We ran DFT (r2SCAN) on La3ScN (Pm-3m) and found that its average volume per atom is 27.8 Å^3/atom.